Calculated properties

With HSE06 hybrid DFT, we obtain for CdZn4S3Se2 [I-4m2] a calculated band-gap energy of 2.45 eV.

With HSE06 hybrid DFT, we obtain for the (100) surface of Sr2Ca2Bi2S [I4/mmm] (10.3 Å film) (remark: doubtful: it includes the strain energy of another functional's geometry) a surface energy γ of 0.51 J m-2.

Calculations on P(Si) in CuSiO3 [Pmma, No. 51] (x_P = 25%) with HSE06+D3(BJ) (remark: not the ground state) yield a cell spin magnetic moment of 3 μB.

With WC, we obtain for a (010)-oriented surface of Cd2Zn3S5 [Cm, No. 8] (3.9 Å slab) a calculated smallest valence-to-conduction band gap at the same k-point of 2.656 eV.

Calculations on Mo(Te) (site 2 of 5) in Ga7Te10 [R32, No. 155] (sublattice concentration 1/20) with DFT (PBEsol) yield a substitution energy E_sub of 4.36 eV.

Calculations on Ge(Si) in HfSn2SiO8 [I-4m2, No. 119] (sublattice concentration 1/4) with r2SCAN+D3(BJ)-ATM yield a substitution energy E_sub of 3.51 eV.

Calculations on the (110) surface of Ti2CO [I41/amd] (9.0 Å film) with DFT (PBEsol) yield a work function Φ of 3.18 eV.

With PET-OMAD-S (machine-learned potential), we obtain for Ba4SrZn5 [P4/mmm, No. 123] a C44 of 18.97 GPa, a νH of 0.217, a vL (polycrystal) of 3.032 km s⁻¹, a polycrystalline shear wave velocity of 1.823 km s⁻¹ and a Debye temperature from elastic constants of 190.9 K.

With DFT (PBEsol), we obtain for SrYAgIn [I-4m2] a V/N of 26.9 Å3/atom.

Calculations on Ca3PtAl3Sn2 [P-62m, No. 189] with HISS+SOC yield a calculated band-gap energy of 0.00 eV.

Calculations on Ba2Ru2AsPF2 [Imma, No. 74] with DFT (PBEsol) yield an energy of mixing ΔE_mix (reference states: BaRuPF and BaRuAsF, both in space group P4/nmm) of -0.880 meV/atom.

With DFT (PBEsol), we obtain for neutral V(Pd) (site 3 of 3) in La2Pd4CuGa3 [P-4m2, No. 115] (30 atoms per supercell, pure elements as reference) a formation energy E_f of 1.42 eV.

With DFT-LDA, we obtain for Mn2CoNi3Au2N [Fmm2, No. 42] (remark: doubtful: it includes the strain energy of another functional's geometry) an energy of mixing ΔE_mix (reference states: Mn2Ni4Au2N and Mn2Co4Au2N, both in space group I4/mmm) of -1.122 meV/atom.

With SevenNet-l3i5 (machine-learned potential), we obtain for a (11-20)-oriented surface of KPtF6 [R-3m, No. 166] (11.4 Å slab) a surface energy γ of 0.07 J m-2.

With HSE06 hybrid DFT, we obtain for the (110) surface of TaNbCrRu [P4mm] (6.6 Å film) (remark: doubtful: it includes the strain energy of another functional's geometry) a surface energy γ of 2.58 J m-2.

With r2SCAN meta-GGA, we obtain for Cl(F) in BaMgBiF [P4/nmm, No. 129] (sublattice concentration 1/8) a substitution energy E_sub of 2.48 eV.

With HSE06+D3(BJ), we obtain for Bi(Te) (site 1 of 2) in Pt4S3Se3Te2 [P1, No. 1] (sublattice concentration 1/4) a substitution energy E_sub of 0.39 eV.

With vdW-DF2, we obtain for NbMo3S4Se4 [Pmm2, No. 25] a near-Fermi-level density of states (DOS, window half-width ≈ 0.4 eV) of 0.352 states/eV per atom.

With DFT (PBEsol), we obtain for a (0001) film of FeCo4 (about 8 Å thick ({111} on the underlying cubic axes), with Mn for the outermost Co) a near-Fermi-level density of states (DOS, window half-width ≈ 0.2 eV) of 0.882 states/eV per atom, a DOS spin polarization near EF of -57.64 % and a maximum local spin moment of 3.784 μB.

Calculations on a (110)-oriented surface of LaScAgGa [F-43m, No. 216] (7.6 Å slab) with HSE06 hybrid DFT (remark: doubtful: it includes the strain energy of another functional's geometry) yield a surface energy γ of 1.01 J m-2.

Calculations on Mg4Mo3WN8 [Imm2] with evGW0@PBEsol yield a calculated band-gap energy of 1.33 eV.

Calculations on YAuOSe [Cmme, No. 67] with PBEsol0 yield a calculated widest DOS gap near the Fermi level EF of 1.780 eV and a calculated E_LUMO − E_HOMO of 1.780 eV.

With r2SCAN meta-GGA, we obtain for Lu2NbVO8 [I-4m2, No. 119] a photon energy at which the absorption coefficient reaches 10 μm⁻¹ of 4.131 eV, a 589 nm reflectivity of 13.88 %, an optical constant n at 589 nm of 2.187, a k (589 nm) of 0.000, an optical constant n at 193 nm of 2.314 and a k (193 nm) of 1.045.

With HSE06 hybrid DFT, we obtain for Li(Be) in BeCdSn2As4 [I-42m, No. 121] (sublattice concentration 1/5) (remark: doubtful: it includes the strain energy of another functional's geometry) a substitution energy E_sub of 0.69 eV.

Calculations on neutral Hf(V) in Hf2VS4Se2 [P-3m1, No. 164] (36 atoms per supercell, pure elements as reference) with HSE06+D3(BJ) (remark: doubtful: it includes the strain energy of another functional's geometry) yield a formation energy E_f of -2.38 eV.

With r2SCAN meta-GGA, we obtain for Zr2Nb2Fe4AsP3 [Pm, No. 6] a mean P–neighbor distance (9 nearest neighbors) of 2.493 angstrom and a mean As–neighbor distance (9 nearest neighbors) of 2.548 angstrom.

Calculations on a (110)-cut slab of Nb4VC5 (around 9 Å thick, {321} surface in the parent cubic setting) with HSE06 hybrid DFT yield a near-Fermi-level density of states (DOS, window half-width ≈ 0.2 eV) of 0.268 states/eV per atom.

Calculations on Ge(Ga) (next to 1 In, 2 S and 1 Se) in a sheet of In3Ga3SSe5 (sublattice concentration 1/9) with r2SCAN meta-GGA (remark: doubtful) yield a substitution energy E_sub of 1.74 eV.

Calculations on W2Mo2S2Te5Se [Cm, No. 8] with vdW-DF-C09 yield a CBM effective mass of 0.63 m₀.

Calculations on Fe8Pt4NiPd [Amm2] with DFT (PBEsol) yield a V/N of 12.6 Å3/atom.

With HSE06 hybrid DFT, we obtain for a (100)-oriented surface of Ag2HgSI2 [Cmc2_1, No. 36] (6.8 Å slab) a CBM depth below vacuum of 3.94 eV.

Calculations on the (110) surface of ZrRuCoGa [F-43m] (4.3 Å film) with DFT-LDA yield a work function Φ of 4.33 eV.